DFT results

- hexagonal V₄AlGeC₂ in P6̄m2, #187, (101̄1) slab: DFT-r2SCAN surface formation energy 2.31 J m-2
- Li2BaMg2Ge2 in R-3m, (10-11) surface: r2SCAN+rVV10 surface formation energy 0.69 J m-2
- monoclinic SnSiTe₂ in Pm, #6, (102̄) slab: r2SCAN+rVV10 surface formation energy 0.34 J m-2
- rhombohedral Zn₄SeS₃ in R3m, #160, (112̄0) slab: r2SCAN+rVV10 surface formation energy 0.63 J m-2